{"formula": "ordered Ge0.875Si0.125", "sg": "Pm, monoclinic", "case": "neutral Ge self-interstitial, Ge-rich limit, 64-atom supercell", "xc": "DFT (PBEsol)", "E_form [eV]": 2.61}
{"formula": "Sc8N5", "sg": "R-3m, rhombohedral", "case": "neutral Sc self-interstitial, Sc-rich limit, 52-atom supercell", "xc": "PET-OMat-S (machine-learned potential)", "E_form [eV]": 4.93}
{"formula": "ZrScSi", "sg": "P-62m, hexagonal", "case": "neutral Sc on the Si site (next to 6 Sc and 3 Zr), 27 atoms per supercell, pure elements as reference", "xc": "r²SCAN+SOC", "remark": "doubtful: it includes the strain energy of another functional's geometry", "E_form [eV]": 3.73}
{"formula": "Hf2BTe", "sg": "R-3m, rhombohedral", "case": "neutral Te on the B site, 28 atoms per supercell, pure elements as reference", "xc": "DFT (r2SCAN)", "E_form [eV]": 1.07}
{"formula": "Cu2GeSeTe2", "sg": "Cmc21, orthorhombic", "case": "neutral Te vacancy, 36 atoms per supercell, pure elements as reference", "xc": "PBEsol+D3", "remark": "doubtful: it includes the strain energy of another functional's geometry", "E_form [eV]": 1.65}
{"formula": "TiSnTaS6", "sg": "Cm", "case": "neutral S interstitial, 27-atom cell, from the pure elements", "xc": "DFT (r2SCAN)", "remark": "doubtful: it includes the strain energy of another functional's geometry", "E_form [eV]": 1.97}
{"formula": "Mg7In2", "sg": "P-31m", "case": "neutral Mg-on-In antisite, 27-atom cell, In-rich", "xc": "DFT (PBEsol)", "E_form [eV]": 0.17}
{"formula": "RhFe7", "sg": "R-3m, rhombohedral", "case": "neutral Rh vacancy, Fe-rich limit, 32-atom supercell", "xc": "MACE-MPA-0 (machine-learned potential)", "E_form [eV]": 2.09}
{"formula": "HfTi7C2N2", "sg": "Pmm2", "case": "neutral C vacancy (site 1 of 2), 36-atom cell, from the pure elements", "xc": "hybrid DFT (HSE06)", "remark": "doubtful: it includes the strain energy of another functional's geometry", "E_form [eV]": 2.88}
{"formula": "NbSi2", "sg": "P3112", "case": "neutral Nb-on-Si antisite, 27-atom cell, Si-rich", "xc": "DFT (PBEsol)", "E_form [eV]": 4.30}
{"formula": "InPd2Sr", "sg": "P63/mmc, hexagonal", "case": "neutral Sr vacancy, 32 atoms per supercell, pure elements as reference", "xc": "DFT (PBEsol)", "remark": "doubtful", "E_form [eV]": 3.57}
{"formula": "Cu8YMg3", "sg": "Cm, monoclinic", "case": "neutral Cu vacancy (site 2 of 4), 36 atoms per supercell, pure elements as reference", "xc": "PET-OMAD-S (machine-learned potential)", "E_form [eV]": 1.21}